When Be substituting for B paired with a vacant N site (BeB–VN) in h-BN (at the measured lattice, charge -1, spin 1/2, about C2v symmetry, nucleus: B with 2 N at 1.47 to 1.52 Å, with the most spin, mean of 2 alike) is calculated with HSE06, the boron-11 quadrupole coupling constant (QCC) is 1.89 MHz, the η is 0.66, the atomic spin population (Voronoi partitioning) is 0.292 electrons, the site-projected net spin of s character (PAW sphere) is 0.008 electrons and the PAW-sphere p spin population of the atom is 0.121 electrons.